First-principles data

formula & symmetry & system & theory & volume per atom [Å³ per atom] \\
\hline
trigonal Sc2MnCo2Sn & P-3m1, trigonal & - & MACE-MPA-0 (machine-learned potential) & 15.6 \\
Sc2Se2Te & Immm & +1% biaxial strain in the (100) plane & PET-OMat-S (machine-learned potential) & 27.6 \\